First-principles data

HfGeF₈ (space group C2/c, monoclinic) by r²SCAN+rVV10 => mass density 5.73 g cm⁻³, cohesion energy 5.09 eV per atom
NiMgY (space group Cmcm, orthorhombic) by r²SCAN => mass density 4.48 g cm⁻³, E_hull (compound itself excluded from the hull) -12 meV per atom, cohesion energy 3.78 eV per atom, density of states at the Fermi level 0.63 per eV per atom
K2HfTe3 (space group C2/m) by PBE => mass density 4.91 g cm⁻³, E_hull (compound itself excluded from the hull) 11 meV per atom, cohesion energy 3.55 eV per atom
InCsI₂ (space group Pmma, orthorhombic) by r²SCAN+rVV10 => mass density 4.94 g cm⁻³, cohesion energy 2.70 eV per atom
PdZr2O5 (space group Cmmm) by r²SCAN => mass density 5.19 g cm⁻³, E_hull (compound itself excluded from the hull) 182 meV per atom, cohesion energy 6.47 eV per atom
SnPdTl₂Se₄ (space group I4/mcm, tetragonal) by r²SCAN+rVV10 => mass density 7.31 g cm⁻³, E_hull (compound itself excluded from the hull) 16 meV per atom, cohesion energy 3.38 eV per atom
LiFe6P4 (space group P-6m2) by r²SCAN => mass density 5.91 g cm⁻³, cohesion energy 4.30 eV per atom, density of states at the Fermi level 0.45 per eV per atom
ZnCdMg₄N₄ (space group P4/mmm, tetragonal) by r²SCAN => mass density 3.31 g cm⁻³, E_hull (compound itself excluded from the hull) 55 meV per atom, cohesion energy 3.44 eV per atom
MnYGe (space group Pnma, orthorhombic) by r²SCAN => mass density 6.00 g cm⁻³, cohesion energy 4.45 eV per atom, density of states at the Fermi level 0.86 per eV per atom
Al₂Tc (space group P-1, triclinic) by r²SCAN => mass density 5.91 g cm⁻³, E_hull (compound itself excluded from the hull) -17 meV per atom, cohesion energy 5.00 eV per atom, density of states at the Fermi level 0.35 per eV per atom
Pt₂GeSiTe₂ (space group Cm, monoclinic) by r²SCAN+rVV10 => mass density 9.90 g cm⁻³, E_hull (compound itself excluded from the hull) 51 meV per atom, cohesion energy 4.85 eV per atom, density of states at the Fermi level 0.076 per eV per atom
MgZr5V4F30 (space group R-3) by r²SCAN+U => mass density 3.19 g cm⁻³